| crystal | symmetry | case | method | substitution energy E_sub [eV] |
|---|---|---|---|---|
| InGaAs2 | Pmm2 | Bi substituting for As (next to 3 Ga and 1 In), 1 in 12 | DFT (r2SCAN) | 1.04 |